{"formula": "gas-phase reaction HfCpCl3 + SiF(OSiH3)3 → HfCl3F + Si(OSiH3)3(cyclo[CHCHCHCHCH])", "case": "second reactant: a molecular model of a fluoride; surface modeled: silica", "xc": "ωB97X-D3(BJ)", "R_Hf–C (reacting bond in reactant 1) [angstrom]": 2.47, "Mayer bond order (MBO) of the reactive Hf–C bond in the first reactant": 1.82, "atomic charge of Hf in the first reactant from Hirshfeld population analysis [e]": 0.56, "Si–F bond length (reacting bond, second reactant) [angstrom]": 1.58, "MBO of the reacting Si–F bond in reactant 2": 1.22, "q_Hirshfeld(Si) at the reaction site in reactant 2 [e]": 0.63}
{"formula": "SiOCH, modeled as methylated amorphous SiO2 with 2.8 Si-CH3 and 1.4 OH per nm²", "case": "reaction O-H* + SiH3Me → O-SiH2Me* + H2 (SiH3Me = methylsilane), lateral cell area 1.45 nm², under 10 Pa of gas", "xc": "transition-state theory on optB88-vdW//r2SCAN+rVV10", "remark": "not checked against measurements; one patch of a glass that a learned potential made; the slab may have a lower form", "log10 of the rate coefficient for desorption of the gaseous product in s⁻¹ at 250 °C": 12.4}
{"formula": "low-density amorphous InGaZnO4 (5.24 g/cm³)", "case": "In atom (neighbours O at 2.07, 2.08, 2.16 and 2.18 Å; nearest metal In at 3.15 Å; 1.9 Å from the defect) at an O vacancy (charge +1; the missing O was bonded to 2 In and 1 Ga; nearest metals In at 1.9 Å, In at 2.0 Å, Ga at 2.1 Å, Ga at 2.9 Å and In at 3.5 Å)", "xc": "HSE06 on r2SCAN geometries", "remark": "not checked against measurements; a learned potential made the glass; this method's Ga and In couplings were 30 to 70% too small in two measured radicals; the isotropic part lacks core polarization; this form is never the stable one in HSE06", "isotropic ¹¹⁵In HFCC [MHz]": 1107, "¹¹⁵In hyperfine interaction along the principal axis of weakest coupling [MHz]": 1044, "principal hyperfine parameter Aii of ¹¹⁵In (second largest in magnitude) [MHz]": 1050, "¹¹⁵In A-tensor principal value (largest by absolute value) [MHz]": 1226}
{"formula": "clean ruthenium (0001) surface", "case": "ordered monolayer of the thiol C7H8S (R-SH → RS* + ½ H2, R = benzyl), 3.17 molecules/nm², 1 per cell", "xc": "r2SCAN+rVV10 on rev-vdW-DF2 geometries", "remark": "not checked against measurements", "SAM formation energy per molecule vs the unfunctionalized surface and gas-phase precursor (negative if exothermic) [eV]": -2.87, "work function of the surface without the monolayer [eV]": 5.17}
{"formula": "cleavage of fluorine from surface-bound Al(C2H5)3F, with Al(C2H5)3 and F both staying adsorbed, on Al3Ta(110) terminated by aluminum", "xc": "rev-vdW-DF2", "remark": "this method missed its lab check; only an estimate, as no saddle converged", "ETS − EIS, with the adsorbed reactant as initial state [eV]": 0.90}
{"formula": "Pd2Si", "sg": "P-62m", "case": "no deviation from stoichiometry", "xc": "PBEsol + transition-state theory with r2SCAN vibrations", "remark": "the same calculation in r2SCAN missed its lab check on diffusion in compounds; the crystal distorts easily, so it may depend on the cell; a lower path may exist", "local Arrhenius slope −kB ∂ln D/∂(1/T) at 300 °C for net-transport, non-tracer D of whole formula units along c [eV]": 2.01}
{"formula": "solid Ga(BH4)(Me)2", "case": "molecular crystal, space group P212121, 4 formula units per primitive cell", "xc": "PBE0-D4//rev-vdW-DF2", "remark": "the same calculation in rev-vdW-DF2 missed its lab check on differences between like compounds; melting and decomposition are ignored; this method overstates metal-organics' vapor pressures, on average over tenfold", "common logarithm of the equilibrium vapor pressure in Pa at -75 °C": -1.5, "common logarithm of the equilibrium vapor pressure in Pa at -25 °C": 1.8, "common logarithm of the equilibrium vapor pressure in Pa at 25 °C": 3.9, "T_subl at p_sat = 1 Torr [K]": 255}
{"formula": "AsH3 adsorbed on Ge(100)-(2×1), with one Cl on each dimer atom", "case": "coverage 0.78 per nm², intact", "xc": "rev-vdW-DF2//r2SCAN+rVV10", "remark": "not checked against measurements", "Ead (negative values indicate attraction to the surface) [eV]": -0.14}
{"formula": "a single Ru adatom on Co(0001) with Ti in a quarter of its top layer", "xc": "r2SCAN+rVV10", "remark": "not checked against measurements; the added element's arrangement is assumed", "Ed (hopping, easiest direction) [eV]": 0.593, "exchange diffusion barrier with a surface atom [eV]": 1.080}
{"formula": "Mg2Rh", "sg": "I4/mmm", "xc": "PBEsol", "remark": "not checked against measurements", "λep": 0.163, "transport electron-phonon coupling constant λtr along a": 0.159, "λtr along the c axis": 0.176, "logarithmically averaged phonon energy ħω_log [meV]": 15.9}
{"formula": "one Al-for-Si substitution 1.9 Å deep in PtSi(011) with Si termination", "case": "axis convention b < a < c", "xc": "rev-vdW-DF2", "height of the aluminum atom over the uppermost atoms of the pristine surface [angstrom]": -1.95, "displacement Δr of Al from its nominal lattice site [angstrom]": 0.09, "d_min(Al–Pt) [angstrom]": 2.50, "d_min(Al–Si) [angstrom]": 2.75, "Bader charge on Al [e]": 1.99, "maximum host-atom displacement Δr_max [angstrom]": 0.13}
{"formula": "gas-phase dissociation SiF4(NMe3)⁻ (in loosely held pieces) → SiF4⁻ + NMe3", "xc": "ωB97M-V//ωB97X-D3(BJ)", "remark": "not checked against measurements; the ion is at best metastable; a dipole-bound anion wouldn't show in this basis", "0 K dissociation energy [eV]": 0.08}
{"formula": "gas-phase dissociative ionization e⁻ + FeCpH(CO)2 → FeCpH(CO)⁺ (rearranged) + CO + 2 e⁻", "xc": "r2SCAN-D4//ωB97X-D3(BJ)", "remark": "not checked against measurements", "0 K thermochemical threshold energy [eV]": 9.63}
{"formula": "interstitial H in amorphous In-Ga-Zn oxide (In:Ga:Zn = 1:2:1)", "case": "171-atom sample no. 1", "xc": "HSE06 + transition-state theory with r2SCAN prefactors", "remark": "a learned potential made the glass; the activation energy is too high, to judge by measurements", "defect diffusivity at 100 °C in charge state +1, as log10(D in cm²/s)": -19.2, "defect diffusivity at 200 °C in charge state +1, as log10(D in cm²/s)": -15.3, "defect diffusivity at 300 °C in charge state +1, as log10(D in cm²/s)": -12.8, "defect diffusivity at 400 °C in charge state +1, as log10(D in cm²/s)": -11.1}
{"formula": "Al vacancy on Al-terminated L12 Al3Sc(110)", "case": "unreconstructed, termination with the lowest surface energy", "xc": "PBEsol", "remark": "not checked against measurements", "E_f,eff (300 °C, stoichiometric bulk reference) [eV]": 0.42}
{"formula": "B3 AlP", "case": "Ta_Al, charge state 0, 2 unpaired spins", "xc": "PBEsol (partly with r2SCAN force constants) + T-matrix", "remark": "not checked against measurements; leaves out scattering by the defect's spin or reorientation", "ν_res for phonon scattering [THz]": 1.9}
{"formula": "subsurface interstitial H under the ferromagnetic Ni(111) surface", "case": "H coverage of 2.1 atoms/nm², most favorable site at most 2.15 Å beneath the surface", "xc": "r2SCAN+rVV10 on rescaled rev-vdW-DF2 geometries", "remark": "the same calculation in rev-vdW-DF2 missed its lab check on pure metals", "E_abs(H) vs. ½ H2(g) (exothermic if < 0) [eV]": 0.17, "energy difference ΔE with respect to H at the surface adsorption site [eV]": 0.76}
{"formula": "the gas-phase reaction [CuBr]2 → 2 CuBr", "xc": "r2SCAN-D4//PBE0-D3(BJ)", "remark": "not checked against measurements", "dissociation enthalpy (T = 298 K) [kJ/mol]": 235.1}
{"formula": "the gas-phase ion-pair formation e⁻ + GaCl(NEtMe) → GaCl⁻ + NEtMe⁺ (rearranged) + e⁻", "xc": "ωB97M-V//ωB97X-D3(BJ)", "remark": "not checked against measurements", "0 K thermochemical threshold energy [eV]": 5.76}
{"formula": "three-step thermal ALD of TiAl on the aluminum-terminated (110) surface of γ-TiAl with Ti(CH3CH(CH3)O)4, AlCl3 and H2 dosed in that order", "case": "doses: 10 Pa for 2 s then 100 Pa for 10 s then 100 Pa for 10 s, with 5 s purges", "xc": "a mean-field microkinetic model on r2SCAN+rVV10//rev-vdW-DF2 (worse than guessing on published processes)", "remark": "this model missed its lab check; the model has no sink for the precursor's carbon, so any that stays limits growth; saturation is unsure, as dense layers rebuild the surface; the slab's lower magnetic state isn't used; etching, with solid Al2O3 favoured; that may be false, as this functional puts deposition too far uphill", "net growth per cycle of aluminum at a deposition temperature of 400 °C [atoms/nm²]": -0.52, "net growth per cycle of titanium at a deposition temperature of 400 °C [atoms/nm²]": -0.52}
{"formula": "bare (110) face of GaAs", "case": "surface As atom (bonded to 3 Ga, and to Zn of the adsorbate; 0.2 Å below the adsorbate-free surface's top heavy atom) beside reacted ZnEt2 (split into C2H5Zn (on As) and C2H5 (on Ga)), surface concentration Γ = 0.74 nm⁻²", "xc": "r2SCAN on r2SCAN+rVV10 geometries", "remark": "other products may be lower", "atoms-in-molecules (AIM) charge on As in the ground state [e]": -0.75, "Bader atomic charge q(As) in the core-hole final state, hole charge counted [e]": -0.78}
{"formula": "AlN(10-10), with one NH2 on each top Al and one H on each top N", "case": "etch step *Al + *NH2 + HBr(g) → *Al-Br + NH3(g) (HBr turning NH2 into NH3), 0.93 nm² cell", "xc": "r2SCAN+rVV10", "Al-Br distance in the product between the atoms that were meant to bond [Å]": 3.88}
{"formula": "amorphous MgSiO3", "case": "reaction Mg-O + H2O → Mg-OH + H-O of one molecule with one Mg-O bond, at one 1.91 Å bond picked for a low transition state, with the attacked Mg bonded to 5 O, and the leaving O to 1 Si and 2 Mg at angles of 88° and 170° to the bond", "xc": "r2SCAN on r2SCAN+rVV10 geometries", "remark": "not checked against measurements; a learned potential made the glass; other bonds change too; the search is unsure in glasses with a metal", "relative energy ΔE of the reactant complex (free gas + empty glass = 0) [eV]": -1.23}
{"formula": "AlPt", "sg": "P2_13", "case": "Al_Pt", "xc": "r2SCAN + defect scattering theory", "remark": "not checked against measurements; only the initial slope, as a whole at.% may add far less; may not be converged with the cell's size", "dilute-limit defect resistivity per at.% [μΩ cm per at.%]": 53.9}
{"formula": "diamond cubic Si", "sg": "Fd-3m", "case": "Ir on Si's site, charge 0, spin 1/2, about C3v symmetry, nucleus: Si with 4 Si at 2.36 Å, 7.79 Å from the atom with the most spin, mean of 3 alike", "xc": "PBEsol on HSE06 geometries", "remark": "rough, as it's sensitive to the k-mesh; the isotropic part lacks core polarization", "isotropic hyperfine interaction with the ²⁹Si nucleus [MHz]": -0.72, "A_dip(²⁹Si) (A∥ = A_iso + 2A_dip) [MHz]": -1.04}
{"formula": "polar orthorhombic (Pca21) HfO2 with Ce on 18.8% of the cation sites", "case": "stress-free, one quasi-random Hf26Ce6O64 cell, uniform polarization reversal with the polar and spacer layers swapping roles", "xc": "r2SCAN+rVV10", "mean anion displacement between the two polarization states, relative to the cations [angstrom]": 0.516, "path-averaged dynamical charge of the anion [e]": -1.92}
{"formula": "unsupported 2-cation-layer ZrO2 (110) slab cleaved from the tetragonal P42/nmc phase", "case": "Miller indices referred to a 3.6 × 3.6 × 5.2 Å cell, 2 H2O adsorbed per 26 Å² surface cell on each side", "xc": "one-shot HSE06 on r2SCAN+rVV10 orbitals and geometries", "remark": "not checked against measurements; sensitive to the arrangement of H; the k-mesh can miss a band edge", "E_vac − E_CBM(bulk) averaged over both faces [eV]": 0.97}
{"formula": "aqueous [Pb(NH3)2(H2O)2]²⁺", "case": "distorted seesaw, singlet", "xc": "ωB97M-V/SMD//B3LYP-D4 with no outer waters", "HOMO level [eV]": -10.579, "LUMO eigenvalue (state may have diffuse character) [eV]": 0.589, "implicit solvation energy [kJ/mol]": -922.1, "μ (center-of-mass origin) [D]": 7.37}
{"formula": "BaMg2Ge2", "sg": "I4/mmm", "case": "r2SCAN structure", "xc": "r2SCAN + Boltzmann transport with a constant mean free path", "remark": "this method missed its lab check; the mean Hall coefficient's sign depends on the scattering that is assumed; the bands' parts of the mean Hall coefficient nearly cancel, so unequal scattering could change even its sign", "ordinary RH at 295 K (H ∥ a, low-field limit, negative if electron-like) [×10⁻¹⁰ m³/C]": 1.19, "low-field ordinary Hall coefficient RH at 295 K for B ∥ c [×10⁻¹⁰ m³/C]": -4.99, "direction-averaged ordinary low-field Hall coefficient RH at 295 K (negative for electrons) [×10⁻¹⁰ m³/C]": -0.868}
{"formula": "the gas-phase ion-pair formation e⁻ + PH(NMe2) → PH⁻ + NMe2⁺ + e⁻", "xc": "ωB97M-V//ωB97X-D3(BJ)", "remark": "not checked against measurements; a ground state's spin is unsure; the ion is taken intact, though it has a lower isomer", "0 K thermochemical threshold energy [eV]": 10.79}
{"formula": "an isolated pair of neutral Al and Br atoms", "case": "lowest electronic state found, relative to the separate atoms", "xc": "scalar-relativistic MP2", "remark": "not checked against measurements", "interaction energy at a separation of 1.1 Å [eV]": 56.46, "interaction energy at a separation of 1.2 Å [eV]": 37.56, "interaction energy at a separation of 1.3 Å [eV]": 24.00, "interaction energy at a separation of 1.4 Å [eV]": 14.36, "interaction energy at a separation of 1.5 Å [eV]": 7.651, "interaction energy at a separation of 1.6 Å [eV]": 3.071}
{"formula": "4H-SiC(0001), with one OH on each top Si atom", "case": "ordered monolayer of the silanetriol C12H28O3Si (O-H* + R-Si(OH)3 → O-Si(OH)2R* + H2O, R = dodecyl), 4.88 molecules/nm², 2 per cell", "xc": "rev-vdW-DF2", "remark": "on the hexagonally stacked one of this polytype's two terraces; the silanes aren't cross-linked", "n(gauche) for the tail bonds [per cell]": 0, "average number of bonds between adsorbate and surface, Nb [per molecule]": 1, "avg. bond length, adsorbate Si to substrate O [angstrom]": 1.65}